Computed values

Within GAM, Mo<sub>3</sub>WNb (Cmcm) is found to have a bulk modulus of 254 GPa.
Ta<sub>2</sub>NaCsO<sub>6</sub> (Fm-3m) was studied in MACE-MPA-0+D3(BJ) (machine-learned potential), where its bulk modulus equals 182 GPa.
Ni<sub>2</sub>PtCu<sub>3</sub> (P3m1) was studied in PET-OMat-S (machine-learned potential), where its bulk modulus equals 176 GPa.
Y<sub>2</sub>AsPSe<sub>8</sub> (C2) was studied in rVV10, where its bulk modulus equals 34 GPa.
MoHfN (P4/nmm) was studied in PBEsol, where its bulk modulus equals 272 GPa.
Within SevenNet-0 (machine-learned potential), CrV<sub>3</sub>Zr<sub>4</sub>Ge<sub>4</sub> (C2/m) is found to have a bulk modulus of 141 GPa.
Within PET-OMat-S (machine-learned potential), SnNi<sub>2</sub>Hf<sub>2</sub> (Cmmm) is found to have a bulk modulus of 126 GPa.
Within optB88-vdW, L12 Ni<sub>3</sub>Ti (Pm-3m) is found to have a bulk modulus of 194 GPa.